When the etch step (*O)3Si(OH) + HF(g) + NH3(g) → (*O)2SiF(OH) + *OH + NH3(g) (HF breaking the Si-O back bond, with NH3 as the proton's relay) on hydroxylated α-cristobalite SiO2(101) with 4.9 single silanols per nm² (1.63 nm² surface cell) is calculated with r2SCAN+rVV10 (remark: not checked against measurements; a proton is already shared or passed in the adsorbed state; other bonds change too), the co-adsorption energy of both molecules before reaction (negative if bound) is -1.86 eV.
When the etch step (*N)Si(OH)3 + H2O(g) + H2O(g) → *NH + H2O(g) + Si(OH)4(g) (H2O breaking the last Si-N back bond, with a second H2O as the proton's relay; once the site has reacted with 2 H2O) on β-Si3N4(0001) slab capped with 6.0 NH2/nm² and 6.0 NH/nm² (1.50 nm² surface cell) is calculated with r2SCAN+rVV10 (remark: not checked against measurements), the co-adsorption energy of the two reactant molecules (negative if bound) is -1.32 eV, the ΣE(isolated products) − ΣE(isolated reactants) is -0.07 eV, the ΔE (separated reactants → adsorbed products) is -1.64 eV and the combined desorption energy of the two volatile products is 1.57 eV.